Task: estimate the r2SCAN+rVV10 result for a single Mn adatom on the Ir(111) surface.
Answer: shortest distance to an Ir atom at the most stable adsorption site 2.53 Å, adatom z coordinate at its ground-state site, with the clean surface's topmost atom at z = 0 1.97 Å, net atomic charge from Bader analysis at the most stable site 0.83 e, absolute Hirshfeld spin moment of the adatom at its most stable site 4.43 Bohr magnetons and E(hcp) − E(fcc) -0.050 eV